DFT (r2SCAN) run on hexagonal manganese iron silicide MnFeSi in P6̄2m, #189, elements: metals finished: minimum site-exchange energy of two unlike atoms = 0.38 eV